Calculated properties

## an O vacancy with added SH near the interface of amorphous SiO2 on amorphous InGaZnO4, 0.8 Å into the amorphous InGaZnO4 from interface 1
r²SCAN results
remark: one site in one model; the passivant doesn't stay bonded at the defect; this method missed its lab check
O–H interatomic distance, q = +5: 0.981 Å
O-H stretch harmonic vibrational frequency in the +5 charge state: 3491 cm-1
anharmonic O-H stretch wavenumber, charge state +5: 3280 cm-1
harmonic O-D bond-stretching wavenumber, charge state q = +5: 2542 cm-1
anharmonic O-deuterium stretching vibrational frequency in the +5 charge state: 2429 cm-1

## an O vacancy with added 2 H near the interface of amorphous HfO2 on amorphous SiO2, 1.5 Å into the amorphous SiO2 from interface 1
r²SCAN results
remark: one site in one model; this method missed its lab check
O–H interatomic distance, q = +2: 0.992 Å
O-H stretch harmonic vibrational frequency in the +2 charge state: 3181 cm-1
anharmonic O-H stretch wavenumber, charge state +2: 2841 cm-1
harmonic O-D bond-stretching wavenumber, charge state q = +2: 2316 cm-1
anharmonic O-deuterium stretching vibrational frequency in the +2 charge state: 2138 cm-1